Simulation summary

GGA-PBE gives Cs₂CaTiSe₄ [Fddd] a density of 3.37 g/cm³, an energy above competing phases of 77 meV/atom and a cohesive energy of 3.79 eV/atom.

r²SCAN gives Ba₃Fe₂TiO₉ [P3m1] a density of 6.33 g/cm³ and a cohesive energy of 5.64 eV/atom.

r2SCAN+U+rVV10 gives Co₂CrBr₆ [Pnn2] a density of 4.90 g/cm³.

r²SCAN gives CaCr₂Se₄ [Fd-3m] a density of 4.49 g/cm³, an energy above competing phases of 124 meV/atom and a cohesive energy of 3.87 eV/atom.